Calculated properties

PET-OMat-S (machine-learned potential) run on BiCaSeS [R3m, rhombohedral] finished: formation energy = -0.94 eV/atom
r2SCAN meta-GGA run on CaRh5 [P6/mmm] finished: formation energy = -0.09 eV/atom
optB88-vdW run on ZrWS2Se2 [P3m1, trigonal] (remark: doubtful: it includes the strain energy of another functional's geometry) finished: formation energy = -1.04 eV/atom
r2SCAN meta-GGA run on TaHf2Cu6As6 [P-31m, trigonal] finished: volume = 16.7 Å³/atom
DFT (PBEsol) run on YHfFe2CGe2 [Cm], at 5 GPa finished: density of states within about 0.2 eV of the Fermi level = 0.499 states/eV per atom
DFT-LDA run on Sn2Sc2Ba2O [I4/mmm, tetragonal] finished: formation energy = -1.50 eV/atom
PET-OMat-S (machine-learned potential) run on FePt2Ni [I4/mmm] finished: elastic constant C44 = 142.1 GPa, Poisson's ratio (Hill average) = 0.263, longitudinal speed of sound in a polycrystal = 4.640 km/s, transverse speed of sound in a polycrystal = 2.631 km/s, elastic Debye temperature = 368.8 K
GAM run on Hg3TeSe2 [Cmc21, orthorhombic], -3% [001] uniaxial strain, lateral dimensions fixed finished: energy relative to the unstrained cell = 6.298 meV/atom, uniaxial stress, positive in tension = -1.788 GPa
LAK run on PtCuAl [Imma], at 10 GPa finished: calculated band gap = 0.00 eV
PET-MAD-S 1.6 (machine-learned potential) run on cadmium hexafluorozirconate [R-3, rhombohedral] (remark: doubtful: it relaxed to a cell whose proportions differ from the given one's by over 8%) finished: volume = 16.5 Å³/atom
HSE06 hybrid DFT run on Ca2HfS4 [Pbam], on the lattice of Sr2HfS4 finished: calculated band gap = 2.61 eV
DFT (PBEsol) run on Sn3Ti3ZrHf2 [Amm2, orthorhombic] finished: volume = 20.0 Å³/atom
optB88-vdW run on AlNa2H5 [P4/mmm, tetragonal] finished: electron effective mass = 0.45 m_e
LDA (VWN) run on AuCu3-type Sn3Y (remark: doubtful) finished: density of states within about 0.2 eV of the Fermi level = 0.509 states/eV per atom, mean Fermi velocity = 6.841 10⁵ m/s
r2SCAN meta-GGA run on tetragonal LiYO2 [I41/amd] finished: density = 4.172 g/cm³, mean distance to the nearest neighbour = 2.232 Å, lattice constant a = 4.427 Å, lattice constant c = 10.38 Å, mean distance from the Y site to its 6 nearest neighbours = 2.258 Å [experiment: a = 4.44, c = 10.3 Å (tetragonal, powder, metastable, quenched from above 900 C); LiYO2 (phase not stated): density = 4.12 g/cm³]
PBEsol+U run on gamma-manganese dioxide [C2/m, monoclinic] (remark: not the ground state) finished: magnetic moment = 1.00 μB/atom
r2SCAN meta-GGA run on Pd3Co4 [R-3m, rhombohedral] finished: formation energy = 0.06 eV/atom
r2SCAN meta-GGA run on CdHg2Zn2Se5 [R3m] finished: elastic constant C33 = 101.7 GPa, elastic constant C44 = 15.15 GPa, Poisson's ratio (Hill average) = 0.352, longitudinal speed of sound in a polycrystal = 3.474 km/s, transverse speed of sound in a polycrystal = 1.658 km/s, elastic Debye temperature = 186.1 K
optB88-vdW run on PbAu2SiSe4 [I222], on the lattice of BaAu2SiSe4 finished: electron effective mass = 0.44 m_e
DFT (PBEsol) run on Y2SiMoO8 [I-4, tetragonal] finished: calculated smallest direct gap = 2.524 eV
DFT (PBEsol) run on Rb2Cs2TeSe [P21/m, monoclinic] (remark: doubtful: it relaxed to a cell whose proportions differ from the given one's by over 8%) finished: volume = 48.7 Å³/atom
HSE06 hybrid DFT run on PdSiS [Pca21, orthorhombic] finished: electron effective mass = 0.19 m_e
DFT (PBEsol) run on Mn3Co2Ni7 [Pmmm], at 8 GPa finished: volume = 10.3 Å³/atom
SevenNet-0 (machine-learned potential) run on Pb2ZnTe3 [Immm] finished: volume = 31.6 Å³/atom